## porous organosilicate glass (SiCOH) with two methyl groups to three Si (modelled as Si27C18O45H54), reaction Si-CH3 + H2 → Si-H + CH4 of one molecule with one Si-CH3 bond, at one 1.84 Å bond picked as typical, with the attacked Si bonded to 3 O and 1 C, and the leaving C to 3 H and 1 Si at angles of 111°, 111° and 111° to the bond
r²SCAN+rVV10 results
remark: barely checked against measurements; the glass is a bond-switching model; other bonds change too; probably about 0.2 eV too low, to judge by coupled cluster on molecules
transition-state energy (relative to the free gas and the empty glass): 3.01 eV
activation barrier (from the molecule's lowest state beside the bond): 3.08 eV

## gaseous Ru(allyl)(CO), name: (allyl)(carbonyl)ruthenium
CCSD(T)//ωB97X-D3(BJ) results
remark: not checked against measurements
vertical ionization energy: 7.64 eV
adiabatic ionization energy: 6.92 eV
vertical electron affinity: 0.93 eV